According to MACE-MPA-0 (machine-learned potential), HfSnGeSiO8 (P-1) has an atomic volume of 10.7 A^3/atom.